Simulation summary

| Formula | Space group | Functional | Volume [Å3/atom] |
|---|---|---|---|
| MnZnTe₂ | Pnnm | DFT-LDA | 20.2 |